{"compound": "C2H5 adlayer on Al-terminated Ni2Al3(10-11)", "system": "1.21 nm² surface supercell", "method": "RPBE//rev-vdW-DF2", "remark": "not checked against measurements", "mean formation energy per adsorbate (0.8 per nm², against CH4(g) and H2(g)) [eV]": 1.04, "mean formation energy per adsorbate (2.5 per nm², against CH4(g) and H2(g)) [eV]": 1.12, "mean formation energy per adsorbate (3.3 per nm², against CH4(g) and H2(g)) [eV]": 1.13, "mean formation energy per adsorbate (4.1 per nm², against CH4(g) and H2(g)) [eV]": 1.18, "mean formation energy per adsorbate (5.0 per nm², against CH4(g) and H2(g)) [eV]": 1.38, "mean formation energy per adsorbate (5.8 per nm², against CH4(g) and H2(g)) [eV]": 1.53}
{"compound": "4H-SiC", "space_group": "P63mc", "system": "B on Si's site next to Ga on Si's site, 4H polytype, charge 0, C1 symmetry, local vibrational mode: the highest of 2, mostly of atoms other than the defect's B, in a phonon gap", "method": "PBEsol at r2SCAN's lattice", "remark": "its lab check passed, but had no case like this", "harmonic wavenumber (96-site cell, one k-point) [cm-1]": 665}
{"compound": "non-crystalline In-Zn oxide of metal composition In:Zn = 5:1", "system": "In atom (bonded to 6 O; 3.84 Å from the defect) at an O vacancy holding one H (charge -1; as H on metal; the missing O was bonded to 3 In; nearest metals In at 1.7 Å, In at 1.9 Å, In at 2.3 Å, Zn at 3.0 Å and In at 3.8 Å)", "method": "DFT-r2SCAN", "remark": "such values missed their lab check, which had only other elements; a learned potential made the glass; it may ionize in a larger cell; metals trap two of the electrons, and in HSE06 such forms are almost never as stable as charge +1", "quadrupole coupling C_Q of ¹¹⁵In [MHz]": -160, "field-gradient asymmetry η": 0.55}
{"compound": "diamond-cubic Ge", "system": "F–S defect pair (F_i–S_Ge), total magnetic moment 1 μB for q = 0 and 0 μB for q = -1", "method": "HISS", "remark": "one charge is never the lowest (negative U); it has rearranged away from the named sites; one vibration describes it poorly; from an extrapolated curve; such values missed their lab check", "Huang Rhys factor (charge -1, from the geometry of charge 0)": 28}
{"compound": "single N atom bound to the Mo(110) slab already carrying 2.3 C2H5C5H4 fragments per nm²", "system": "1.75 nm² surface supercell", "method": "rev-vdW-DF2", "net Bader charge on the adsorbate [e]": -1.23, "work function change on adsorption [eV]": 0.13, "highest harmonic wavenumber of the adsorbate [cm-1]": 563}
{"compound": "cluster of 5 W atoms on the bare monoclinic WO3(001) surface", "system": "most stable configuration found, no reaction with the surface", "method": "DFT-PBEsol", "remark": "the same calculation in r2SCAN+rVV10 missed its lab check; may include a change of the surface itself", "energy per atom relative to the bulk metal [eV]": 2.07, "binding energy per atom against free atoms (positive if bound) [eV]": 7.07}
{"compound": "acetic acid adsorbed on fluorinated hexagonal La2O3(0001), with 15.0 F per nm²", "system": "molecular adsorption, coverage 0.83 nm⁻²", "method": "HSE06-D3//r2SCAN+rVV10", "remark": "not checked against measurements; one of several forms of this termination; the surface is metastable, as it has a lower form", "adsorption energy (negative if bound) [eV]": -1.11}
{"compound": "monoclinic HfO2(010) between TiN(001) electrodes", "system": "O atom (bonded to 3 Hf at 1.97 to 2.78 Å; 3.0 Å from the defect's centre; 4.5 Å into the monoclinic HfO2(010) from the electrode's outer plane) at interstitial O (4.1 Å into the monoclinic HfO2(010) from the electrode's outer plane) in a stack", "method": "DFT-r2SCAN", "remark": "one small model of the interface; the stack has a lower, rebuilt form; includes a wider rearrangement of the stack; atoms move off their sites", "Bader charge of O (ground state) [e]": -1.32, "gain of electrons on the atom with a core hole (in the bands within about 1 eV of the Fermi level)": 0.00}
{"compound": "HfSiO4", "space_group": "I41/amd", "system": "N on O's site next to a vacancy of O, charge +2, Cs symmetry, local vibrational mode: the only one, mainly a stretch of Si-N, in a phonon gap", "method": "DFT-r2SCAN", "remark": "its lab check passed, but had no case like this", "isotope shift of the harmonic wavenumber (¹⁵N in place of ¹⁴N at the defect's N) [cm-1]": -18.5, "isotope shift of the harmonic wavenumber (³⁰Si in place of ²⁸Si at a Si 1.76 Å from the defect's N) [cm-1]": -5.9}
{"compound": "O dangling bond (backed by three Hf) with Cl in place of the O near the interface of amorphous HfO2 on monolayer WS2", "system": "depth in a-HfO2 = 1.9 Å, relative to interface 1", "method": "HISS", "remark": "one site in one model; not checked against measurements", "passivation reaction energy (negative if exothermic) exchanging atoms with Cl2 molecules and O2 molecules (Fermi level at mid-gap of monolayer WS2) [eV]": 0.05}
{"compound": "monoclinic ZrO2", "system": "C interstitial, total magnetization (μB): 0 for q = +4, 1 for q = +3, metastable minimum for q = +3", "method": "DFT-r2SCAN", "remark": "one charge is never the lowest (negative U); such values missed their lab check", "relaxation energy (charge +4, from the geometry of charge +3) [eV]": 1.94, "Huang Rhys factor (charge +4, from the geometry of charge +3)": 36, "effective phonon energy (charge +4, along the +4/+3 configuration coordinate) [meV]": 51, "relaxation energy (charge +3, from the geometry of charge +4) [eV]": 1.33, "Huang Rhys factor (charge +3, from the geometry of charge +4)": 24, "effective phonon energy (charge +3, along the +4/+3 configuration coordinate) [meV]": 51}
{"compound": "MoN", "space_group": "Pnma", "system": "Sn substitutional on N", "method": "PBEsol on r2SCAN geometries", "remark": "not checked against measurements; the perfect host can distort, which makes this less sure", "solution energy (against bulk Sn and N2) [eV]": 9.22}
{"compound": "amorphous In-Ga oxide (In:Ga = 1:5)", "system": "H atom (of a hydroxyl; nearest O at 0.993 and 1.66 Å; its O has Ga at 1.88 Å (which has 5 O), Ga at 1.95 Å (4 O); H at 2.00 Å) at an O vacancy with two H 4.0 and 5.8 Å away (charge +2; as one H on metal and a hydroxyl; the missing O was bonded to 3 Ga; the metals nearest to the vacant site are Ga at 2.1 Å, Ga at 2.2 Å, Ga at 2.6 Å, Ga at 2.8 Å and Ga at 3.0 Å)", "method": "HSE06 on r2SCAN geometries", "remark": "such values missed their lab check, which had only other elements; a learned potential made the glass; includes a lasting rearrangement of the glass", "quadrupole coupling C_Q of ²H [MHz]": 0.202, "field-gradient asymmetry η": 0.01}
{"compound": "H/Mo3Si(110) (adatom, Si-terminated surface, preadsorbed F at 17.7 nm⁻²)", "system": "1.35 nm² surface supercell", "method": "rev-vdW-DF2", "remark": "the surface itself rearranges", "shortest bond from adsorbate H to surface Mo [Å]": 1.82}
{"compound": "ordered Mg0.125Zn0.875Se", "space_group": "F-43m", "system": "P substitutional on Se, ordered-alloy host, Wyckoff position 16e, coordinated by 3 Zn and 1 Mg (mean bond length 2.47 Å)", "method": "DFT-HSE06", "remark": "a lower state may be missing; not checked against measurements", "emission width at 300 K (electron capture at charge 0) [eV]": 0.37}
{"compound": "SiHCl3 on C-type (bixbyite) In2O3(111) after fluorination to 3.4 bridging F per square nanometre", "system": "molecular adsorption, coverage 0.56 nm⁻²", "method": "rev-vdW-DF2//r2SCAN+rVV10", "remark": "not checked against measurements; at best metastable, as a reacted form is lower in r2SCAN+rVV10", "adsorption energy (negative if bound) [eV]": -0.63}
{"compound": "NbN", "space_group": "P-6m2", "system": "La solute, rich limits from the elemental reference phases or the onset of spontaneous vacancy formation, neglecting secondary compound phases", "method": "optB86b-vdW on r2SCAN geometries", "remark": "the same calculation in r2SCAN missed its lab check", "equilibrium activation energy of diffusion by Nb vacancies, from its most stable site (Nb-rich) [eV]": 5.65, "equilibrium activation energy of diffusion by Nb vacancies, from its most stable site (N-rich) [eV]": 2.98}
{"compound": "ordered Hf0.5Zr0.5O2", "space_group": "Cmmm", "system": "Pd interstitial", "method": "DFT-r2SCAN", "remark": "the spin is unsure; a lower state may be missing", "local moment on the Pd atom (charge +3, in its PAW sphere) [μB]": 0.57, "local moment on the Pd atom (charge +1, in its PAW sphere) [μB]": 0.65}
{"compound": "MgO", "space_group": "Fm-3m", "system": "Hf substitutional on Mg, total magnetic moment 1 μB for q = +1 and 2 μB for q = 0", "method": "DFT-HSE06", "transition level above valence band (+1/0) [eV]": 6.36, "transition level below conduction band (+1/0) [eV]": 0.18}
{"compound": "Ge monovacancy near the interface between Al2O3 and Ge(001)", "system": "Al2O3 on the upper Ge(001) face, interface 1, 7.6 Å into the Ge, site with 4 Ge bonds, EF = E_VBM(Ge), μ from Ge", "method": "HISS", "remark": "one site in one model; a nearby site is lower; a lower state of another sort isn't counted; not converged with the cell's size; not checked against measurements", "formation energy (charge -3) [eV]": 4.81}
{"compound": "amorphous Ga-Zn oxide (Ga:Zn = 2:1)", "system": "Ga atom (with a share of the trapped electrons; neighbours O at 1.88, 1.89 and 1.93 Å; nearest metal Ga at 2.56 Å; 1.65 Å from the defect) at an O vacancy (charge 0; the missing O was bonded to 2 Ga and 1 Zn; nearest metals Ga at 1.4 Å, Ga at 1.6 Å, Zn at 2.4 Å, Ga at 3.1 Å and Ga at 3.3 Å)", "method": "DFT-r2SCAN", "remark": "a learned potential made the glass", "gain of s electrons in the atom's sphere (relative to the same atom without the defect)": 0.07}
{"compound": "atomic Br adsorbed on Si-terminated tetragonal MoSi2(112) precovered with 12.1 O per nm²", "system": "1.24 nm² cell", "method": "rev-vdW-DF2", "remark": "the surface itself rearranges; the layer rearranges into a higher form than its reference, and a lower one may exist; the layer has a lower arrangement that the search missed; may include a further rebuilding of the surface", "work function change on adsorption [eV]": -0.20, "highest harmonic wavenumber of the adsorbate [cm-1]": 227}
{"compound": "Ni3Si", "space_group": "Pm-3m", "system": "added Mg atom, having taken the site of one Ni, which it pushed off", "method": "DFT-r2SCAN", "Bader charge of Mg [e]": 1.61, "magnetic moment of Mg [μB]": 0.01, "relaxation volume [Å³]": 24.4, "shortest Mg-Ni distance [Å]": 2.51, "shortest Mg-Si distance [Å]": 2.65}
{"compound": "zircon-type ZrSiO4", "system": "In substitutional on Si, at the chemical-potential limit giving the lowest formation energy, Δμ(In) = -2.98 eV, Δμ(Si) = -7.11 eV (elemental references)", "method": "r2SCAN with HSE06 band edges", "remark": "not converged with the cell's size; not checked against measurements", "formation energy with Fermi level at valence band top (charge +3) [eV]": 1.72, "formation energy with Fermi level at valence band top (charge +2) [eV]": 2.03, "formation energy with Fermi level at valence band top (charge 0) [eV]": 4.83, "formation energy with Fermi level at valence band top (charge -1) [eV]": 5.78, "formation energy with Fermi level at valence band top (charge -2) [eV]": 12.30, "formation energy with Fermi level at valence band top (charge -3) [eV]": 17.37}